Calculated properties

Formula  Space group  Case  Method  Result  experiment
Sr2AlGeRu2O10  P2/c  -  r2SCAN meta-GGA  crystal density 5.20 g/cm3; energy above the convex hull of competing phases 33 meV per atom; cohesive energy per atom 5.44 eV/atom  -
YCrO4  I41/amd  -  r2SCAN+U  crystal density 4.31 g/cm3; energy above the convex hull of competing phases -8 meV per atom  -
monoclinic tungsten molybdenum oxide WMo₂O₇  P2₁  -  r2SCAN+rVV10  crystal density 7.13 g/cm3; energy above the convex hull of competing phases 15 meV per atom; cohesive energy per atom 6.25 eV/atom; density of states at the Fermi level 0.14 per eV per atom  -
orthorhombic ordered NbAs₀.₅P₀.₅  Pmn2₁  -  r2SCAN meta-GGA  crystal density 6.99 g/cm3; cohesive energy per atom 5.62 eV/atom; density of states at the Fermi level 0.369 per eV per atom  -
triclinic LiAgSn₂F₁₀·2H₂O  P1  -  r2SCAN meta-GGA  crystal density 4.07 g/cm3; energy above the convex hull of competing phases 3 meV per atom; cohesive energy per atom 3.86 eV/atom  -
monoclinic VCu intermetallic  P2₁/m  ISPIN = 1  r2SCAN meta-GGA  crystal density 7.69 g/cm3; cohesive energy per atom 4.27 eV/atom; density of states at the Fermi level 0.943 per eV per atom  -
RhZn3As3  P63/mmc  -  r2SCAN+rVV10  crystal density 7.26 g/cm3; energy above the convex hull of competing phases 295 meV per atom; cohesive energy per atom 2.92 eV/atom; density of states at the Fermi level 0.21 per eV per atom  -
tetragonal thallium copper fluoride TlCuF₃  I4/mcm  -  r2SCAN meta-GGA  crystal density 7.50 g/cm3; energy above the convex hull of competing phases -32 meV per atom; cohesive energy per atom 3.63 eV/atom  -
cubic barium scandium oxide BaSc₂O₄  Fd3̄m  -  DFT (PBEsol)  crystal density 4.68 g/cm3; energy above the convex hull of competing phases 104 meV per atom  -
tetragonal GeIr₂O₇  P4̄2₁m  -  r2SCAN+rVV10  crystal density 8.98 g/cm3; energy above the convex hull of competing phases 50 meV per atom; cohesive energy per atom 5.04 eV/atom; density of states at the Fermi level 0.32 per eV per atom  -
tetragonal K₅SiN₃  P4̄m2  -  r2SCAN meta-GGA  crystal density 1.09 g/cm3; energy above the convex hull of competing phases 63 meV per atom; cohesive energy per atom 2.95 eV/atom; density of states at the Fermi level 0.41 per eV per atom  -
IrAl3  P63/mmc  -  r2SCAN meta-GGA  crystal density 7.42 g/cm3; cohesive energy per atom 5.22 eV/atom; density of states at the Fermi level 0.222 per eV per atom  -
trigonal nickel zirconium sulfide Ni₂ZrS₄  P3m1  -  r2SCAN+rVV10  crystal density 4.58 g/cm3; energy above the convex hull of competing phases 36 meV per atom; cohesive energy per atom 5.04 eV/atom; density of states at the Fermi level 0.07 per eV per atom  -
hexagonal strontium oxide SrO  P6₃/mmc  ISPIN = 1  r2SCAN meta-GGA  crystal density 4.24 g/cm3; cohesive energy per atom 5.21 eV/atom  SrO (Fm-3m): cohesive energy 5.36 eV per atom (298 K); SrO (rock-salt, Fm-3m): density 5.1 g/cm³
InZr3N5  Cmc21  -  r2SCAN meta-GGA  crystal density 6.58 g/cm3; energy above the convex hull of competing phases 102 meV per atom; cohesive energy per atom 6.15 eV/atom  -
monoclinic Sc₆MnNi intermetallic  P2₁/m  -  r2SCAN meta-GGA  crystal density 3.75 g/cm3; energy above the convex hull of competing phases 57 meV per atom; cohesive energy per atom 4.10 eV/atom; density of states at the Fermi level 1.01 per eV per atom  -
NiCoMnMo4B7N7SeS7Cl6  P-3  -  r2SCAN+rVV10  crystal density 3.66 g/cm3; energy above the convex hull of competing phases 32 meV per atom; cohesive energy per atom 5.40 eV/atom  -
Sr2La2O5  C2/m  -  r2SCAN meta-GGA  crystal density 5.70 g/cm3; energy above the convex hull of competing phases 44 meV per atom; cohesive energy per atom 6.18 eV/atom  -
Cu2TiO4  P2  -  r2SCAN meta-GGA  crystal density 5.37 g/cm3; energy above the convex hull of competing phases 36 meV per atom; cohesive energy per atom 5.24 eV/atom  -
triclinic hafnium niobium silicide HfNbSi₂  P1  -  r2SCAN meta-GGA  crystal density 8.23 g/cm3; energy above the convex hull of competing phases 154 meV per atom; cohesive energy per atom 6.18 eV/atom; density of states at the Fermi level 0.37 per eV per atom  -
trigonal bismuth platinum titanium oxide BiPtTiO₆  P312  -  r2SCAN+rVV10  crystal density 8.32 g/cm3; energy above the convex hull of competing phases 79 meV per atom; cohesive energy per atom 5.12 eV/atom  -
monoclinic calcium molybdenum oxide Ca₃MoO₅  P2₁/c  -  r2SCAN meta-GGA  crystal density 4.08 g/cm3; energy above the convex hull of competing phases 143 meV per atom; cohesive energy per atom 5.66 eV/atom  -
Cu4Si3  P-3m1  -  r2SCAN meta-GGA  crystal density 5.65 g/cm3; energy above the convex hull of competing phases 61 meV per atom; cohesive energy per atom 4.22 eV/atom; density of states at the Fermi level 0.18 per eV per atom  -
hexagonal manganese sulfide MnS  P6₃/mmc  -  r2SCAN+rVV10  crystal density 4.31 g/cm3; energy above the convex hull of competing phases -70 meV per atom; cohesive energy per atom 4.38 eV/atom  MnS (Fm-3m): density 4 g/cm³; MnS (NaCl type, Fm-3m): cohesive energy 182.6 kcal/mol
Ru3Se5F2  P21  -  r2SCAN+rVV10  crystal density 7.20 g/cm3; energy above the convex hull of competing phases 46 meV per atom; cohesive energy per atom 4.39 eV/atom  -
trigonal zinc titanium nitride ZnTiN₂  P3m1  -  r2SCAN meta-GGA  crystal density 5.54 g/cm3; energy above the convex hull of competing phases 44 meV per atom; cohesive energy per atom 4.95 eV/atom  -
trigonal Zn₅MnO₅(OH)₆F  P3m1  -  r2SCAN meta-GGA  crystal density 3.91 g/cm3; energy above the convex hull of competing phases 108 meV per atom; cohesive energy per atom 3.70 eV/atom  -
orthorhombic calcium magnesium germanide CaMgGe₂  Pnma  -  r2SCAN meta-GGA  crystal density 3.93 g/cm3; energy above the convex hull of competing phases 57 meV per atom; cohesive energy per atom 3.36 eV/atom; density of states at the Fermi level 0.23 per eV per atom  -
tetragonal copper aluminum oxide CuAl₂O₄  I4̄  -  r2SCAN+U  crystal density 3.61 g/cm3; energy above the convex hull of competing phases 165 meV per atom  CuAl2O4 (spinel, Fd-3m): density 4.55 g/cm³ (X-ray density)
FePd2  Pnma  -  DFT (PBEsol)  crystal density 10.80 g/cm3; energy above the convex hull of competing phases 20 meV per atom; density of states at the Fermi level 0.97 per eV per atom  -
LiHgPb2  Pmmm  -  r2SCAN meta-GGA  crystal density 10.07 g/cm3; energy above the convex hull of competing phases 46 meV per atom; cohesive energy per atom 2.06 eV/atom; density of states at the Fermi level 0.37 per eV per atom  -
monoclinic nickel iron titanium oxide Ni₅Fe₆TiO₁₆  P2/m  -  r2SCAN+U  crystal density 5.31 g/cm3; energy above the convex hull of competing phases 3 meV per atom  -